Task: estimate the DFT-r2SCAN result for SrNi4Ge4 (space group I4/m, No. 87).
Answer: Sr-site V_zz 6.77 ×10²¹ V/m², (V_xx − V_yy)/V_zz at the Sr site 0.00, Sr quadrupolar coupling magnitude 49.9 MHz, highest zero-field quadrupole resonance frequency of the Sr nuclei 8.32 MHz, Ni-site V_zz -1.33 ×10²¹ V/m² and (V_xx − V_yy)/V_zz at the Ni site 0.71

Task: estimate the r2SCAN+rVV10 result for Fr2NaLaBr6 (space group Fm-3m).
Answer: Fr-site V_zz 0.00 ×10²¹ V/m², Na-site V_zz 0.00 ×10²¹ V/m², La-site V_zz 0.00 ×10²¹ V/m², Br-site V_zz 4.24 ×10²¹ V/m², (V_xx − V_yy)/V_zz at the Br site 0.00 and Br quadrupolar coupling magnitude 31.6 MHz

Q: What does DFT-r2SCAN give for MgGa (space group I4_1/a, No. 88)?
A: The Mg-site V_zz is -0.62 ×10²¹ V/m², the (V_xx − V_yy)/V_zz at the Mg site is 0.49, the Mg quadrupolar coupling magnitude is 3.00 MHz, the highest zero-field quadrupole resonance frequency of the Mg nuclei is 0.862 MHz, the Ga-site V_zz is -3.69 ×10²¹ V/m² and the (V_xx − V_yy)/V_zz at the Ga site is 0.95.

Q: What does r2SCAN+rVV10 give for LiBaInSb2 (space group I-4m2, No. 119)?
A: The Sb-site V_zz is -24.8 ×10²¹ V/m², the (V_xx − V_yy)/V_zz at the Sb site is 0.20, the Sb quadrupolar coupling magnitude is 325 MHz and the highest zero-field quadrupole resonance frequency of the Sb nuclei is 96.8 MHz.

Task: estimate the DFT-r2SCAN result for K2Cu(CO3)(PO4) (space group P-1, No. 2).
Answer: P-site V_zz -4.42 ×10²¹ V/m² and (V_xx − V_yy)/V_zz at the P site 0.71

Task: estimate the DFT-r2SCAN result for Ca2Pd6GeB (space group R-3m).
Answer: Ca-site V_zz 0.82 ×10²¹ V/m², (V_xx − V_yy)/V_zz at the Ca site 0.00, Ca quadrupolar coupling magnitude 0.811 MHz, highest zero-field quadrupole resonance frequency of the Ca nuclei 0.174 MHz, Pd-site V_zz -7.14 ×10²¹ V/m² and (V_xx − V_yy)/V_zz at the Pd site 0.31

Q: What does DFT-r2SCAN give for barium hexaboride (space group Pm-3m, No. 221)?
A: The Ba-site V_zz is 0.00 ×10²¹ V/m², the B-site V_zz is -0.91 ×10²¹ V/m², the (V_xx − V_yy)/V_zz at the B site is 0.00, the B quadrupolar coupling magnitude is 0.894 MHz and the highest zero-field quadrupole resonance frequency of the B nuclei is 0.447 MHz.

Task: estimate the r2SCAN+rVV10 result for YICl2 (space group C2/m, No. 12).
Answer: Y-site V_zz -2.04 ×10²¹ V/m², (V_xx − V_yy)/V_zz at the Y site 0.03, I-site V_zz -14.5 ×10²¹ V/m², (V_xx − V_yy)/V_zz at the I site 0.09, I quadrupolar coupling magnitude 241 MHz and highest zero-field quadrupole resonance frequency of the I nuclei 72.0 MHz